- Pb2Nb3Ta3 (R32, rhombohedral): MACE-MPA-0 (machine-learned potential) (remark: without LO-TO splitting) highest optical phonon frequency at Γ 136 cm^-1
- InCr2 (I4/mmm, tetragonal): DFT-LDA (remark: without LO-TO splitting) highest optical phonon frequency at Γ 355 cm^-1